DFT results

[vdW-DF3-opt2] SbBiTeSe2 in Cm: hole mass (harmonic mean over directions) = 0.174 m_e
[vdW-DF-cx] Al₅PSb₄ in I4̄: hole mass (harmonic mean over directions) = 0.230 m_e
[r2SCAN+D4] CsGaPH in P3m1: hole mass (harmonic mean over directions) = 0.685 m_e
[HLE16] B3AlP3Sb in Cm: hole mass (harmonic mean over directions) = 0.306 m_e
[v2-sregTM] Ti2N2O in I4/mmm (remark: doubtful): hole mass (harmonic mean over directions) = 0.544 m_e
[r2SCAN] B₄P₂AsSb in P3m1: hole mass (harmonic mean over directions) = 0.320 m_e
[PBEsol] GaAlS3 in Cc: hole mass (harmonic mean over directions) = 1.226 m_e, shear modulus (Hill average) = 23.92 GPa, Young's modulus (Hill average) = 58.07 GPa, Poisson's ratio (Hill average) = 0.214, longitudinal speed of sound in a polycrystal = 4.679 km/s
[LDA] Al₄As₃Sb in Pmm2 (remark: doubtful): hole mass (harmonic mean over directions) = 0.360 m_e
[PBEsol] Au₂Al₂Se₃Te in C2 (remark: doubtful): hole mass (harmonic mean over directions) = 0.591 m_e
[TASK] aluminum niobate (AlNbO₄) in Pnc2: hole mass (harmonic mean over directions) = 2.022 m_e
[r2SCAN] cesium sodium tantalum telluride (Cs₂NaTaTe₄) in I4̄2m: hole mass (harmonic mean over directions) = 0.919 m_e, highest zone-centre vibration of the computed cell = 214.4 cm⁻¹
[PBEsol] Mg₃Zn₂S₃Se₂ in R3m: hole mass (harmonic mean over directions) = 0.428 m_e
[revTPSS] La₃Au₃SbP₂H₃ in R3 (remark: doubtful: the gap is so narrow that the bands may be inverted): hole mass (harmonic mean over directions) = 0.267 m_e
[mBEEF] Ra₃Sr₃Se₂O₄ in P1̄ (remark: doubtful): hole mass (harmonic mean over directions) = 1.202 m_e
[PBEsol] Ag₂ZnGeS₄ in Pc: hole mass (harmonic mean over directions) = 0.363 m_e, shear modulus (Hill average) = 21.42 GPa, Young's modulus (Hill average) = 58.26 GPa, Poisson's ratio (Hill average) = 0.360, longitudinal speed of sound in a polycrystal = 4.521 km/s
[r2SCAN] cesium rubidium cadmium phosphide (CsRbCd₂P₂) in P4mm: hole mass (harmonic mean over directions) = 0.524 m_e
[mBEEF] Ba₂AsPS₆ in R3: hole mass (harmonic mean over directions) = 0.881 m_e
[HSE06] AgCuHgSiS₄ in I4̄ (remark: doubtful): hole mass (harmonic mean over directions) = 0.501 m_e
[WC] zinc hafnium oxide (ZnHfO₃) in R3̄ (remark: doubtful): hole mass (harmonic mean over directions) = 1.591 m_e
[r2SCAN+D3(BJ)] Hf₂Se₃S in P3̄m1: hole mass (harmonic mean over directions) = 0.346 m_e, highest zone-centre vibration of the computed cell = 292.3 cm⁻¹, energy of mixing from HfS2 and HfSe2 in the P-3m1 structure = 3.049 meV/atom
[TASK] scandium barium tantalum oxide (ScBa₂TaO₆) in Amm2 (remark: doubtful): hole mass (harmonic mean over directions) = 1.705 m_e
[r2SCAN] potassium lithium tin telluride (K₂Li₂SnTe₄) in C222: hole mass (harmonic mean over directions) = 1.029 m_e
[r2SCAN] LaBiO₂Te in I4mm: hole mass (harmonic mean over directions) = 0.606 m_e
[rVV10] zirconium tin bromide (ZrSnBr₈) in P2 (remark: doubtful): hole mass (harmonic mean over directions) = 1.198 m_e